DFT results

molybdenum (110) (clean starting surface, added sulfur coverage 4.8 nm⁻²), recoil ejection of MoS from the surface, MoS with its shared ligands kicked outward normal to the surface, its Mo bonded to 10 surface Mo and 1 surface S atoms, its S atoms making 2 bonds to surface Mo, Mo 1.74 Å under the uppermost atom, 0.84 nm², 0 K by r2SCAN => mean Bader charge of the Mo bonded to it (before the kick) 0.14 e, mean Bader charge of the S bonded to it (before the kick) -0.81 e